Computed values

1. defect chalcopyrite HgGa2Te4, CB electrons: r2SCAN + SOC (remark: The undoped crystal's own electrons and holes change the coefficient by 10 μV/K or more up to 10¹⁸ per cm³ at 900 K, and the second set's often at heavier doping and lower temperature too. Those values hang on the gap, and on giving electrons and holes the same relaxation time. r2SCAN usually makes a gap too narrow. HSE06 gives these bands a gap of 1.25 eV) thermopower S with 1e+18 carriers/cm³ at 300 K -385 μV K⁻¹, thermopower S with 1e+19 carriers/cm³ at 300 K -203 μV K⁻¹, thermopower S with 1e+20 carriers/cm³ at 300 K -75 μV K⁻¹, thermopower S with 1e+21 carriers/cm³ at 300 K -26 μV K⁻¹
2. YB2C2 in P4/mbm, electrons: r2SCAN + SOC (remark: The undoped crystal's own electrons and holes change the coefficient by 10 μV/K or more up to 10²⁰ per cm³ at 300 K, up to 10²¹ at 600 K and up to 10²¹ at 900 K, and the second set's often at heavier doping and lower temperature too. Those values hang on the overlap, and on giving electrons and holes the same relaxation time. r2SCAN can close a real gap. HSE06 gives these bands no gap) thermopower S with 1e+18 carriers/cm³ at 300 K -5 μV K⁻¹, thermopower S with 1e+19 carriers/cm³ at 300 K -5 μV K⁻¹, thermopower S with 1e+20 carriers/cm³ at 300 K -5 μV K⁻¹, thermopower S with 1e+21 carriers/cm³ at 300 K -4 μV K⁻¹
3. TlAlCl4 in Pnma, CB electrons: HSE06 + SOC thermopower S with 1e+18 carriers/cm³ at 300 K -684 μV K⁻¹, thermopower S with 1e+19 carriers/cm³ at 300 K -485 μV K⁻¹, thermopower S with 1e+20 carriers/cm³ at 300 K -289 μV K⁻¹, thermopower S with 1e+21 carriers/cm³ at 300 K -100 μV K⁻¹
4. CdI2-type SnSe2, hole carriers: HSE06 + SOC thermopower S with 1e+18 carriers/cm³ at 300 K 621 μV K⁻¹, thermopower S with 1e+19 carriers/cm³ at 300 K 423 μV K⁻¹, thermopower S with 1e+20 carriers/cm³ at 300 K 234 μV K⁻¹, thermopower S with 1e+21 carriers/cm³ at 300 K 79 μV K⁻¹